Calculated properties

Ba2 O6 Ru1 Sn1 (P4/mmm), [100] axis strained uniaxially by +2% by HSE06 -> calculated E_gap 0.00 eV
zinc-blende ZnSe by HSE06 -> calculated E_gap 2.44 eV [observed: band gap = 2.7 eV (zincblende, 298 K)]
Ir1 Pt1 (R-3m) by WC -> calculated E_gap 0.00 eV
AgCl (F-43m), +2% uniaxial strain along [110] by RPBE -> calculated E_gap 1.57 eV [observed: unstrained AgCl (Fm-3m): band gap = 3.2 eV (indirect)]
N2 Sr1 Zr1 (P4/nmm), P = 20 GPa by revTPSS -> calculated E_gap 1.09 eV
Ni20B6Sn3 (Fm-3m), +1.5% uniaxial strain along [111] by PBEsol -> calculated E_gap 0.00 eV
VMoCl6 (P-31m), on the lattice of VMoBr6 by vdW-DF-cx -> calculated E_gap 0.00 eV
Re1 W2 (Fmmm) by LDA -> calculated E_gap 0.00 eV
Al4TeSeS2 (P3m1) by PBE0@PBE -> calculated E_gap 1.56 eV
LaAgSTe (P21/c), +0.8% biaxial strain in the (010) plane by PBE0@PBE -> calculated E_gap 2.16 eV
ordered In₀.₅Ga₀.₅S, sheet, in the InGaSe₂ lattice by LDA -> calculated E_gap 1.13 eV
YCl (F-43m) by r2SCAN+rVV10 -> calculated E_gap 0.00 eV
ordered SrHf₀.₅Zr₀.₅O₃ (Amm2) by HSE06@PBE -> calculated E_gap 5.39 eV
Ag2 O6 Sb1 Ta1 (R-3) by HSE06@PBE -> calculated E_gap 3.40 eV
Mo1 S2 Ta1 Te2 (P-6m2), [0001] axis strained uniaxially by -0.8% by vdW-DF-cx -> calculated E_gap 0.00 eV
ordered AlAs₀.₅P₀.₅ (R3m), +1% (11-20) biaxial strain by AM05 -> calculated E_gap 1.18 eV